DFT results

compound  case  method  remark  E_a from the adsorbed reactant [eV]
reaction Rh(cod)(Cp)* → Rh(cyclo[CCH2CH2CHCHCH2CH2CH])(Cp)* + H* on Rh(211) precovered with 7.9 O per nm²  1.78 nm² cell, cod: 1,5-cyclooctadiene  optB88-vdW//rev-vdW-DF2  the same calculation in rev-vdW-DF2 missed its lab check on clean surfaces' barriers; the surface itself rearranges; the layer rearranges into a higher form than its reference, and a lower one may exist; an adsorbate's ring lies on the surface, and has nearly left its metal; the barrier may be too high, as the path starts above the reactants' lowest state  0.93